NbGeTe₄, neutral tellurium vacancy (V_Te) (next to 2 Nb and 3 Te) in a sheet, 36-atom cell; r²SCAN (remark: doubtful: the cells may differ in a second way, such as a distortion that only some of them made, so their differences needn't come from the stated change); work function Φ: 4.2 eV
SrSn₂Se₃ [P3̄m1, no. 164], arsenic-for-selenium substitution (As_Se) (next to 6 Sn), 1 in 12; optPBE-vdW (remark: doubtful: the moment doesn't fit the electron count, so bands are partly filled on this k-mesh); total magnetic moment per cell: 0.596 μ_B; max. atomic spin moment m_s: 0.066 μ_B
Cd2Ge [Fm-3m]; GGA-PBEsol; N(E) within ~0.4 eV of E_F: 0.260 states/eV per atom
Zr₅AlPb₂ [I4/mcm, no. 140], (101) face, 4.9 Å film; r2SCAN+rVV10; N(E) within ~0.2 eV of E_F: 1.058 states/eV per atom
SrCa₅HfO₈ [Immm, no. 71]; GGA-PBEsol; direction-averaged hole mass m_h (harmonic mean): 1.173 m_e; G_H: 69.35 GPa; Hill Young's modulus E_H: 170.6 GPa; maximum zone-centre phonon frequency ω_max of the modelled cell: 603.8 cm⁻¹; mixing energy relative to Sr₆HfO₈ and Ca₆HfO₈ in the Fm3̄m structure: 13.82 meV/atom; ν_H: 0.230
HfSbSe₄ [C2/m, no. 12], neutral hafnium vacancy (V_Hf), 36-atom cell; HSE06+D3(BJ); N(E) within ~0.4 eV of E_F: 0.346 states/eV per atom
ThOHCl [R3̄m, no. 166], 2D sheet, 1 layer; MACE-MPA-0+D3(BJ) (machine-learned potential); cleavage energy E_cl: 0.4 J/m2
TiTa₂Ru₆Al₃ [P3̄m1, no. 164]; PET-OMat-S (machine-learned potential); elastic modulus C44: 107.7 GPa; ν_H: 0.291